Computed values

When the ligand transfer O* + SOCl2 → O-SOCl* + Cl*, which hands Cl to a top Hf atom (originally bonded to 6 O) on adsorbate-free m-HfO2(-111) (1.31 nm² cell) is calculated with r2SCAN+rVV10 (remark: the ligand ends on another atom), the Cl-Hf distance in the product between the atoms that were meant to bond is 3.22 Å and the length of the new S-O bond in the product is 1.53 Å.